Computed values

2H-tungsten diselenide, +1.5% uniaxial strain along [11-20]; HSE06+D3(BJ); calculated direct band gap 1.853 eV; vs expt.: unstrained WSe2 (2H, P63/mmc): smallest direct gap 1.78 eV (single crystal, 117 K, A exciton series limit, n = 2 to 5, thickness above 200 nm, exciton absorption series)
rhombohedral Ba2AsPS6 (space group R3), on the lattice of Ca2AsPS6; DD-PBE0; calculated direct band gap 2.530 eV
orthorhombic phosphorus pentaselenide (P2Se5) (space group Fdd2), on the lattice of As2Se5; DFT-HSE06; calculated direct band gap 2.998 eV
SrTiO3 (space group P21/m), +3% uniaxial strain along [001]; DFT-HSE06; calculated direct band gap 5.857 eV; vs expt.: unstrained SrTiO3 (cubic perovskite): smallest direct gap 3.75 eV (Γ-Γ)
triclinic Mg4Cd2TeSe5 (space group P1), +2% uniaxial strain along [001]; TPSSh; calculated direct band gap 2.512 eV
monoclinic Mg2Cd2HgSeTe4 (space group Cm); DSH; calculated direct band gap 2.005 eV
zinc-blende beryllium sulphide (space group F-43m), +1% uniaxial strain along [110]; TASK; calculated direct band gap 6.980 eV
tetragonal Zn4As2IBr (space group I-4); DD-r²SCANH; calculated direct band gap 2.577 eV
stannite-type Cu2HgGeTe4, on the lattice of Cu2HgSiTe4; DFT-HSE06; calculated direct band gap 0.448 eV
rhombohedral In2Al5As5Sb2 (space group R3m); PBEsol+D3; calculated direct band gap 0.444 eV
In5Al3N8 (space group Cm); DFT-HSE06; calculated direct band gap 1.599 eV
tetragonal ScAlPAs (space group P-4m2); DFT-HSE06; calculated direct band gap 2.145 eV